Computed values

Formula, System, Theory, Remark, Result
amorphous In-Ga-Zn oxide (In:Ga:Zn = 2:1:1), "Zn atom (bonded to 4 O; 2.66 Å from the defect) at an O vacancy (charge +2; the missing O was bonded to 3 In and 1 Zn; nearest metals In at 2.2 Å, In at 2.6 Å, Zn at 2.7 Å, In at 2.7 Å and In at 3.3 Å)", LAK on r2SCAN geometries, such values missed their lab check; a learned potential made the glass; includes a lasting rearrangement of the glass, electric quadrupole interaction constant C_Q(⁶⁷Zn) -28.2 MHz
amorphous InGaZnO₄ generated with a cooling rate of 270 K/ps, "Zn atom (bonded to 4 O and 1 H; to 5 O without the defect; 1.80 Å from the defect) at an O vacancy holding one H (charge +1; as H on metal; the missing O was bonded to 2 In, 1 Ga and 1 Zn; nearest metals In at 2.0 Å, Zn at 2.2 Å, In at 2.8 Å, Ga at 3.3 Å and Ga at 3.5 Å)", DFT (r2SCAN), such values missed their lab check; a learned potential made the glass; includes a lasting rearrangement of the glass, electric quadrupole interaction constant C_Q(⁶⁷Zn) -12.4 MHz; asymmetry ηQ of the quadrupole coupling tensor 0.80